DFT results

| formula | space group | system | theory | remark | result |
|---|---|---|---|---|---|
| ordered ZnTe₀.₇₅Se₀.₂₅ | P4̄3m, #215 | F interstitial | r²SCAN+rVV10 | may include the filling of a band | single-atom fluorine binding energy in the host 1.93 eV |
| NbNi9Sn2 | P4/mmm | interstitial F | r2SCAN | - | single-atom fluorine binding energy in the host -0.43 eV; ΔV on adding one F atom 13.6 Å^3; change in total magnetic moment of the cell on adding one F atom 0.00 μB |
| orthorhombic ruthenium sesquisilicide | - | F interstitial | r2SCAN | - | single-atom fluorine binding energy in the host -0.21 eV; ΔV on adding one F atom 10.3 Å^3; change in total magnetic moment of the cell on adding one F atom 1 μB |
| MgSnN2 | Pna21 | interstitial F | r2SCAN | - | single-atom fluorine binding energy in the host 0.98 eV; ΔV on adding one F atom 10.9 Å^3; change in total magnetic moment of the cell on adding one F atom 1 μB |
| Mg3CdTe4 | P-4m2 | interstitial F | r²SCAN+rVV10 | may include the filling of a band | single-atom fluorine binding energy in the host 3.06 eV |
| Zr₄HfN | C2/c, #15 | F interstitial | r2SCAN | - | single-atom fluorine binding energy in the host 4.34 eV; ΔV on adding one F atom 3.7 Å^3; change in total magnetic moment of the cell on adding one F atom 0.00 μB |
| MoZr₄C₅ | R3̄m, #166 | F interstitial | r2SCAN | with one C atom pushed out of its site, with the framework broken | single-atom fluorine binding energy in the host 3.11 eV |
| Zr₄SiC₃ | P6₃/mmc, #194 | F interstitial | LDA | - | single-atom fluorine binding energy in the host 3.73 eV; ΔV on adding one F atom 8.7 Å^3; change in total magnetic moment of the cell on adding one F atom 0.00 μB |
| MnP-type nickel monosilicide | - | F interstitial | r2SCAN | with the framework broken | single-atom fluorine binding energy in the host -0.35 eV |
| GdBaO₂ | R3̄m, #166 | F interstitial | r2SCAN | - | single-atom fluorine binding energy in the host 4.77 eV; ΔV on adding one F atom 14.2 Å^3; change in total magnetic moment of the cell on adding one F atom 0.15 μB |
| Al₃V₁₂C₈ | P6₃/mcm, #193 | F interstitial | r2SCAN | - | single-atom fluorine binding energy in the host 2.33 eV; ΔV on adding one F atom 7.0 Å^3; change in total magnetic moment of the cell on adding one F atom 0.00 μB |
| Nb2V2C3 | C2/m | interstitial F | r2SCAN | - | single-atom fluorine binding energy in the host 2.32 eV; ΔV on adding one F atom 7.7 Å^3; change in total magnetic moment of the cell on adding one F atom 0.00 μB |
| SnY₅Te₅ | C2/m, #12 | F interstitial | r²SCAN+rVV10 | - | single-atom fluorine binding energy in the host 3.94 eV; ΔV on adding one F atom 12.0 Å^3; change in total magnetic moment of the cell on adding one F atom 0.00 μB |
| InZr₃N | Cmcm, #63 | F interstitial | r2SCAN | - | single-atom fluorine binding energy in the host 3.41 eV; ΔV on adding one F atom 5.8 Å^3; change in total magnetic moment of the cell on adding one F atom 0.00 μB |
| Al₁₉Co₆ | C2/m, #12 | F interstitial | r2SCAN | - | single-atom fluorine binding energy in the host 3.00 eV; ΔV on adding one F atom 5.6 Å^3; change in total magnetic moment of the cell on adding one F atom 0.00 μB |
| Hf₃Ge | P4₂/n, #86 | F interstitial | r2SCAN | - | single-atom fluorine binding energy in the host 3.63 eV; ΔV on adding one F atom 7.3 Å^3; change in total magnetic moment of the cell on adding one F atom 0.00 μB |
| 211 MAX phase AlZr₂C | - | F interstitial | r2SCAN | - | single-atom fluorine binding energy in the host 3.98 eV; ΔV on adding one F atom 2.5 Å^3; change in total magnetic moment of the cell on adding one F atom 0.00 μB |
| L10 PtCo | P4/mmm, #123 | F interstitial | r2SCAN | - | single-atom fluorine binding energy in the host -0.24 eV; ΔV on adding one F atom 16.6 Å^3; change in total magnetic moment of the cell on adding one F atom 1.74 μB |
| Ta3W5 | Im-3m | interstitial F | r2SCAN | - | single-atom fluorine binding energy in the host -1.22 eV; ΔV on adding one F atom 11.3 Å^3; change in total magnetic moment of the cell on adding one F atom 0.00 μB |
| Hf7SiO16 | P1 | interstitial F | r2SCAN | - | single-atom fluorine binding energy in the host 0.51 eV; ΔV on adding one F atom 8.7 Å^3; change in total magnetic moment of the cell on adding one F atom 1 μB |
| γ-pentaniobium trisilicide | - | F interstitial | r2SCAN | - | single-atom fluorine binding energy in the host 2.47 eV; ΔV on adding one F atom 5.4 Å^3; change in total magnetic moment of the cell on adding one F atom 0.00 μB |
| Ni9GaB8 | Cmcm | interstitial F | r2SCAN | - | single-atom fluorine binding energy in the host 0.31 eV; ΔV on adding one F atom 10.4 Å^3; change in total magnetic moment of the cell on adding one F atom 0.00 μB |
| V₄SiC₂ | Cmcm, #63 | F interstitial | r2SCAN | - | single-atom fluorine binding energy in the host 0.31 eV; ΔV on adding one F atom 10.0 Å^3; change in total magnetic moment of the cell on adding one F atom 0.00 μB |
| yttrium tetraboride (YB₄) | P4/mbm, #127 | F interstitial | r2SCAN | - | single-atom fluorine binding energy in the host 2.39 eV; ΔV on adding one F atom 7.5 Å^3; change in total magnetic moment of the cell on adding one F atom 0.00 μB |
| Zr2TiN2 | C2/m | interstitial F | r2SCAN | - | single-atom fluorine binding energy in the host 3.37 eV; ΔV on adding one F atom 4.5 Å^3; change in total magnetic moment of the cell on adding one F atom 0.00 μB |
| Sc₁₁Ge₁₀ | I4/mmm, #139 | F interstitial | PBEsol | - | single-atom fluorine binding energy in the host 3.22 eV; ΔV on adding one F atom 9.8 Å^3; change in total magnetic moment of the cell on adding one F atom 0.00 μB |
| Sc3PS2 | Immm | interstitial F | r2SCAN | - | single-atom fluorine binding energy in the host 2.60 eV; ΔV on adding one F atom 13.4 Å^3; change in total magnetic moment of the cell on adding one F atom 0.00 μB |
| H-type lanthanum disilicate | - | F interstitial | r2SCAN | - | single-atom fluorine binding energy in the host 0.84 eV; ΔV on adding one F atom 5.3 Å^3; change in total magnetic moment of the cell on adding one F atom 1 μB |